- Hf₂Ni₃Cu₄ in C2/m, Sc(Hf) defect, site fraction 1/8: EV93 density of states within about 0.4 eV of the Fermi energy 0.547 states/eV per atom
- Cs₂Mg₂Zn₆As₃P₃ in C2: r2SCAN meta-GGA average volume per atom 23.2 Å^3/atom
- Ge₈S₃SeTe₄ in Cm: DFT (PBEsol) bulk modulus B 40 GPa
- Ba₃SrZn₃F₁₄ in P31m: DFT (PBEsol) average volume per atom 14.7 Å^3/atom
- Ag₂MnCr₂S₆ in C2/m: HSE06 hybrid DFT shortest interatomic contact 2.360 angstrom
- TiCo₂Al₂, film with its surfaces parallel to the (100) planes, thickness ~11 Å, Ge replacing the outermost Al atoms: HSE06 hybrid DFT (remark: doubtful) E_vac − E_F 4.29 eV
- ZrIr₂ in I4₁/amd, (001) surface plane, slab thickness = 18.5 Å: r²SCAN+SOC E_vac − E_F 4.65 eV
- K₂TeI₃Br in Fmm2: HSE06 hybrid DFT E_form -1.09 eV/atom